Calculated properties

## Pd2GdLiS4 in P4_2/mmc
DFT-r2SCAN results
formation energy from the elements: -1.2 eV per atom